First-principles data

HISS gives oxygen vacancy near the Al₂O₃/In₀.₅Ga₀.₅As(110) interface (2.5 Å into the amorphous Al2O3 from interface 2, the lower (110) face of In0.5Ga0.5As against Al2O3, at a site bonded to 3 Al) (remark: one site in one model; one charge is only metastable; includes a wider rearrangement of the stack; not converged with the cell's size; a lower structure may be missing; the same calculation in HSE06 missed its lab check) a defect transition level (+2/+1) above E_V of In₀.₅Ga₀.₅As of 1.00 eV.
PBEsol ΔSCF on r2SCAN geometries predicts that Sn_{Zn} in ZnSe (charge +2, atom: Se with 3 Zn at 2.55 Å and 1 Sn at 2.56 Å, 2.6 Å from the defect) (remark: such values missed their lab check, which had only other elements) has a Se 3d core-electron binding energy shift (ΔCEBE) relative to the pristine lattice of 1.14 eV.
r2SCAN meta-GGA gives Cu substituting for Si at the (103)[010] symmetric tilt grain boundary in C11b MoSi2 (one solute atom per 0.99 nm²) (remark: not checked against measurements) a segregation energy at the most stable site, relative to a substitutional site in bulk MoSi₂ (negative = favorable segregation) of -1.12 eV.
PBEsol on r2SCAN geometries gives Os migration by the vacancy mechanism in AuAl2 (Fm-3m) (on Al's site, paired with a vacancy of Al) (remark: not checked against measurements) a vacancy–solute binding energy, positive for attraction of 1.72 eV.
ωB97M-V/SMD//B3LYP-D4 predicts that the intermediate of the Sc(OH)F(H₂O)-NHSc(OH)₂(H₂O) + H₃PO₄ reaction (ScN cluster model, Sc–N cleavage, in water) (3 further explicit waters, etchant at 1 mol/L, a path on which the metal first binds the new group; at this point: with the bond whole and a new group other than water on the metal) has a bond order (Wiberg) of the Sc–N linkage to the departing fragment of 0.50, a partial charge on the central Sc from IAO population analysis of 1.40 e and an IAO-derived partial atomic charge on the N being displaced of -0.99 e.
rev-vdW-DF2 predicts that Mo(NH3)(PF3)3 adsorbed on Mo/N-terminated β-Mo2N(001) (remark: some starts fell apart, so it may be short-lived) has a minimum Mo-Mo bond length between adsorbate and surface of 2.78 Å, a d(F_ads–Mo_surf), shortest of 2.32 Å, a d(P_ads–Mo_surf), shortest of 2.68 Å, a maximum Mo–P bond distance in the adsorbate of 2.31 Å, a maximum F–P bond distance in the adsorbate of 1.75 Å and a d(Mo–N) in the adsorbate of 2.36 Å.
r2SCAN molecular dynamics gives the recoil ejection of Rh from the surface of uncovered Rh(111) substrate (single trajectory, 7.48 eV recoil of the topmost Rh atom along the outward surface normal, 9 Rh–Rh bonds to the substrate, cell area 0.75 nm², T = 0 K) an attractive force drawing Rh back to the surface after 145.73 fs of 0.90 eV/Å, an attractive force drawing Rh back to the surface after 187.73 fs of 0.40 eV/Å and an attractive force drawing Rh back to the surface after 241.73 fs of 0.20 eV/Å.
r2SCAN+rVV10+SOC gives substitutional Al on the W site next to S vacancy in freestanding 2H-WS₂ monolayer (remark: such values missed their lab check) a (2−/−) thermodynamic transition level above the valence band edge of 2.09 eV, a (2−/−) thermodynamic transition level below the conduction band edge of -0.38 eV and a defect level ε(-1/-2) with respect to the vacuum level of -3.63 eV.
LAK on r2SCAN geometries gives a Ga atom (bonded to 4 O; to 5 O without the defect; 2.42 Å from the defect) at an O vacancy (charge +2; the missing O was bonded to 3 Ga and 1 Zn; nearest metals Zn at 2.3 Å, Ga at 2.4 Å, Ga at 2.5 Å, Ga at 2.6 Å and Ga at 3.2 Å) in amorphous Ga-Zn oxide (Ga:Zn = 5:1) (remark: such values missed their lab check; a learned potential made the glass; includes a lasting rearrangement of the glass) a ⁷¹Ga quadrupolar coupling constant C_Q of 25.1 MHz.
HSE06 hybrid DFT predicts that an Oᵢ-Hf_{La} pair in hexagonal La₂O₃ (lowest-energy configuration for each charge state) (remark: not checked against measurements) has a (+/2+) thermodynamic transition level above the valence band edge of 0.52 eV, a pressure coefficient of the energy separation from the VBM up to the (+2/+1) level of -24 meV/GPa and a pressure dependence of the (+2/+1) level depth below E_C, d(E_C − E_T)/dP of 29 meV/GPa.
RPBE on rescaled rev-vdW-DF2 geometries predicts that subsurface S (interstitial) at stepped Ir(211) (1.4 S nm⁻², minimum-energy site for 2.15 Å ≤ depth ≤ 4.3 Å) (remark: the same calculation in rev-vdW-DF2 missed its lab check on pure metals; metastable, as a structure with a displaced host atom lies over 1 eV lower) has a reaction energy for H₂S(g) → S(absorbed) + H₂(g) (negative if exothermic) of 4.85 eV and an E_rel with respect to S_ads of 6.89 eV.
DFT (PBEsol) gives diffusion of the pair of substitutional P and a vacancy on Al sites along the coincidence interface of Al3Sc(111) with Ta-terminated WC-type TaN(0001) (periodic interface cell with 1:4 surface cells, 0° between the lattices, TaN strain -1.6% × -1.6%) (remark: the same calculation in r2SCAN missed its lab check; an idealized interface) a migration energy along [101̄] of 1.14 eV, a migration energy along [1̄21̄] of 1.14 eV, a minimum migration barrier over directions, relative to the bulk value of 0.00 eV and a migration barrier in the easiest direction minus the bulk's, plus the segregation energy of -0.13 eV.
PBE0-D3(BJ)/SMD//B3LYP-D4 with 12 explicit outer waters predicts that the aqueous equilibrium [WO(OH)3(H2O)2] + C2H5NO2 ⇌ [WO(C2H4NO2)(OH)2(H2O)] + 2 H2O (ligand, in any protonation state: glycinate) (remark: not checked against measurements, and ωB97M-V/SMD's mean absolute error on binding constants is 2.5 log units) has a logarithmic equilibrium constant log K at 25 °C of 2.1.
r2SCAN meta-GGA predicts that Al on Zr's site next to interstitial H in HfZrO4 (Pc) (net spin 1 μB at charge +1 and 0 μB at charge 0) (remark: the same atoms are lower as another defect; one charge would lose its carrier to a band; such energies were too low in their lab check) has a photon energy of vertical emission on electron capture at charge +1, if radiative of 3.19 eV.
HSE06 on r2SCAN+rVV10 geometries predicts that polar orthorhombic (Pca21) HfO2 with Sc on 6.25% of the cation sites and compensating vacancies on 1.56% of the O sites ((111) film at -3% biaxial strain, one quasi-random Hf30Sc2O63 cell, uniform polarization reversal with oxygen crossing the cation planes, through Pbcm) has a theoretical energy gap (at the transition state) of 4.71 eV.
HSE06 hybrid DFT predicts that a V_{Al}-Sc_{Al} pair in AlN (charge -1, spin 1, about Cs symmetry, nucleus: N with 3 Al at 1.87 to 1.89 Å, with the most spin, mean of 2 alike) has a N_p↑ − N_p↓ in the atom's PAW sphere of 0.509 electrons.
PBEsol on HSE06 geometries gives Hg on Al's site in alpha-Al2O3 (R-3c) (charge +1, spin 1, about C3 symmetry, nucleus: Hg with 6 O at 2.06 to 2.17 Å, part of the defect and with the most spin) (remark: the isotropic part lacks core polarization) a ¹⁹⁹Hg isotropic hyperfine coupling constant A_iso of -593 MHz and an anisotropic ¹⁹⁹Hg hyperfine constant b (A∥ = a + 2b) of -9.95 MHz.
ωB97M-V//r2SCAN+rVV10 gives the reaction O-H* + ZrCp(NMe2)3 → O-Zr(C5H5)(NMe2)2* + HNMe2 (first ligand exchange) on OH/H-terminated Ge(100)-(2×1), one of each per dimer, with all OH groups on the same side of the dimer row (surface cell area 1.28 nm²) (remark: r2SCAN+rVV10 missed its lab check on barriers; no saddle was found; the barrier from the intact adsorbed state is unknown) an energetic span of the reaction path, desorption included (largest rise from any state to a later one) of 0.86 eV.
r2SCAN+rVV10 gives a neutral B atom on In's site in bare InN(0001)-2×2 surface with In adatoms (surface cell area 1.30 nm²) (remark: this method missed its lab check; its electronic state is in doubt) a segregation energy E_seg in the third atomic layer relative to the fifth (negative if favourable) of -0.24 eV.
DFT-LDA gives rock salt-type AlN:Ga,La (8.33% Ga, 8.33% La, relative to all cations) (zero external stress, random alloy modelled by one Al₄₀Ga₄La₄N₄₈ SQS) (remark: the same calculation in r2SCAN+rVV10 missed its lab check) an energy relative to the wurtzite-type (B4) structure of 395.7 meV per formula unit.
r2SCAN+rVV10 on rescaled r2SCAN geometries gives Br trapped at a vacancy in Al (Fm-3m) (Br next to 12 Al, including the vacancy's formation, Br taken from Br2 gas) (remark: not checked against measurements) a dissolution energy neglecting zero-point vibrations of 2.02 eV and a ΔE_sol (with r2SCAN ZPE correction) of 2.03 eV.
HSE06 hybrid DFT predicts that N on O's site next to Si on Hf's site in HfSiO4 (I41/amd) (charge -2, spin 1/2, about C1 symmetry, nucleus: O with 1 Si at 1.59 Å and 1 Hf at 2.07 Å, 2.81 Å from the atom with the most spin) has a smallest-magnitude principal value of the ¹⁷O hyperfine tensor of -47.4 MHz, a ¹⁷O principal hyperfine coupling constant (middle by magnitude) of -47.5 MHz, an oxygen-17 hyperfine interaction tensor eigenvalue farthest from zero of -59.2 MHz and a core contribution to the ¹⁷O Fermi contact term of 2.18 MHz.
r2SCAN-D4//ωB97X-D3(BJ) gives the reaction of SiH₂IOH with H₂O to form SiH₂(OH)₂ and HI in the gas phase a Δ_rH(298 K) of -24.9 kJ mol⁻¹.
r2SCAN+rVV10 gives a free-standing (10-10) film of 6 cation layers cut from wurtzite (P63mc) AlN (3×2 cell, bare, doped with 1 Ga for Al per 92 Å² cell, dopants in the middle layers) (remark: not checked against measurements; the k-mesh can miss a band edge) an E_vac − E_VBM averaged over both surfaces of 5.85 eV, an E_ea averaged over the two sides of 2.64 eV and a theoretical energy gap (counting any surface states) of 3.20 eV.
PBEsol on HSE06 geometries gives Ti on Si's site next to interstitial C in 4H-SiC (P63mc) (4H polytype, charge +1, spin 1/2, on the quasi-cubic site of Si, about Cs symmetry, nucleus: Si with 4 C at 1.78 to 1.86 Å, 2.79 Å from the atom with the most spin) (remark: this charge is never the stable one) a net unpaired spin inside the atomic Voronoi polyhedron of 0.044 electrons.
DFT (PBEsol) predicts that a single In adatom on bare Si(100), with buckled dimers (p(2×2)) (unreacted with the surface) (remark: the same calculation in r2SCAN+rVV10 missed its lab check) has an adatom adsorption energy vs. free atom, sign chosen so that positive means bound of 2.89 eV.
PBEsol on rescaled r2SCAN geometries gives a free-standing 0.23 nm thick (0001) film of Ti (P63/mmc) (1 atomic layer, 300 K, current along [1-100]) (remark: not checked against measurements) a width-normalized ballistic conductance of 5.56 G₀/nm, a ballistic conductance normalised to cross-sectional area of 1.88 ×10¹⁵ S/m², a ratio of ballistic conductance per cross-sectional area to that of the bulk of 2.98, a σ/σ_bulk (same constant τ) of 4.07 and a majority-spin ballistic conductance fraction G_maj/(G_maj + G_min) of 76 %.
r2SCAN meta-GGA gives an O atom (bonded to 2 In, 1 Ga and 1 Zn; 3.57 Å from the defect) at an O vacancy with one H 2.9 Å away (charge -1; as H on metal; the missing O was bonded to 3 In; the metals nearest to the vacant site are In at 1.9 Å, In at 1.9 Å, In at 2.0 Å, Zn at 2.9 Å and Ga at 3.5 Å) in InGaZnO₄ (amorphous, quench rate = 3 K/ps) (remark: such values missed their lab check; a learned potential made the glass; metals trap two of the electrons, and in HSE06 such forms are almost never as stable as charge +1; includes a lasting rearrangement of the glass) an electric quadrupole coupling constant C_Q of the O-17 nucleus of -2.55 MHz and an asymmetry parameter η of the electric field gradient tensor of 0.33.
transition-state theory on RPBE-D3(0) on r2SCAN+rVV10 geometries gives one He atom on free-standing graphene with a trivacancy (remark: not checked against measurements; assumes that the spin changes freely; rough, by a factor of ten or more; no tunnelling) a decadic logarithm of the sheet penetration rate (s⁻¹ per opening, from free gas at 1 bar, 25 °C) of -21.9 and a decadic logarithm of the sheet penetration rate (s⁻¹ per opening, from free gas at 1 bar, 400 °C) of -5.9.
r2SCAN meta-GGA gives the substitutional-interstitial Cu-B pair (Cu on the Mo site) in Mo (Im3̄m) (108-atom host supercell) a distance between the copper and boron atoms in the most energetically favorable arrangement found of 1.87 Å.
one-shot HSE06 on r2SCAN+rVV10 orbitals and geometries predicts that a free-standing fluorite-type CeO₂ (Fm-3m) nanosheet with (100) faces and 6 cation layers (with 1 × (3 O → 2 N) substitution on each surface per 29 Å² cell) (remark: not checked against measurements; one-shot gaps come out too wide in this compound; the k-mesh can miss a band edge) has an electron affinity (EA) based on the bulk conduction band edge, averaged over the top and bottom surfaces of 1.73 eV.
optB88-vdW//rev-vdW-DF2 gives CH₃F adsorbate on NiAl(100), Al-terminated (remark: the same calculation in rev-vdW-DF2 missed its lab check on binding energies) a Gibbs adsorption energy within the harmonic approximation at 200 °C and 10 Pa of 0.62 eV, a Gibbs adsorption energy within the harmonic approximation at 300 °C and 10 Pa of 0.83 eV and a Gibbs adsorption energy within the harmonic approximation at 400 °C and 10 Pa of 1.03 eV.